According to r2SCAN+U fit to orders, Monte Carlo, K$_{3}$Cr$_{4}$F$_{12}$ (space group R$\bar{3}$) (transition: Curie) has a Curie point from a fit to magnetic orderings of 171 K.
As measured, FeF2 (amorphous) has a Curie temperature of 21 K. According to r2SCAN+U+rVV10 fit to orders, Monte Carlo, iron(II) fluoride (FeF$_{2}$) (space group C2/m) (transition: Curie) has a Curie point from a fit to magnetic orderings of 71 K.
At the r2SCAN fit to orders, Monte Carlo level, ZnMn$_{2}$F$_{6}$ (space group C2/m) (transition: Curie) shows a Curie point from a fit to magnetic orderings of 41 K.
According to r2SCAN+U fit to orders, Monte Carlo, CoVO$_{3}$ (space group Cmcm) (transition: Curie) has a Curie point from a fit to magnetic orderings of 60 K.
At the r2SCAN+U fit to orders, Monte Carlo level, Rb2FeF6 (space group I4/mmm) shows a Curie point from a fit to magnetic orderings of 3 K.
According to r2SCAN+U fit to orders, Monte Carlo, NaV$_{2}$F$_{6}$ (space group P312) has a Curie point from a fit to magnetic orderings of 63 K.
According to r2SCAN+U fit to orders, Monte Carlo, Fe$_{2}$OF$_{3}$ (space group C2/m) (transition: Curie) has a Curie point from a fit to magnetic orderings of 211 K.
At the r2SCAN fit to orders, Monte Carlo level, KCr$_{5}$Te$_{6}$Se$_{2}$ (space group C2/m) shows a Curie point from a fit to magnetic orderings of 250 K.